Computed values

compound; symmetry; system; theory; remark; E_vac − E_CBM [eV]; experiment
Sb4SeTe5; -; ultrathin sheet; DFT (PBEsol); -; 4.39; -
(10-10)-oriented GeSn surface; P63mc, hexagonal; 7.5 Å film with H-terminated surfaces; DFT-LDA; -; 3.95; -
HfPtSe6Sn; R3, rhombohedral; ultrathin sheet, thickness 1 layer; HSE06+D3(BJ); -; 4.65; -
(110)-oriented rock-salt lithium iodide surface; -; 6.3 Å thin film; sX-LDA; -; 2.55; LiI (Fm-3m): electron affinity = 1.4 eV
Ga3AlP2Sb2; R3m; (11-20) surface, 4.1 Å film; r2SCAN meta-GGA; -; 3.64; -
ClScSe; Pmmn, orthorhombic; ultrathin sheet, thickness 1 layer; HSE06+D3; -; 4.16; -
(311)-oriented calcium difluoride surface; Fm-3m, cubic; 11.4 Å thin film; DFT (PBEsol); -; 1.45; -
ScInSe2; R3m; (11-20) surface, 7.6 Å film; HISS+SOC; -; 3.86; -
Ge5Si; C2/m; (110) surface, 7.6 Å film, hydrogen-capped; DFT-LDA; doubtful: the k-points may have missed a band edge, or a crossing of bands; 3.23; -
(001)-oriented FrTe2V surface; C2/c, monoclinic; 5.6 Å thin film; HSE06 hybrid DFT; -; 3.86; -
(11-20)-oriented AcBi2KLi2 surface; P-3m1, trigonal; 9.8 Å thin film; r2SCAN meta-GGA; -; 2.52; -
(001)-oriented CaO5Sr4 surface; I4/m, tetragonal; 5.1 Å thin film; SCAN+rVV10; -; 1.06; -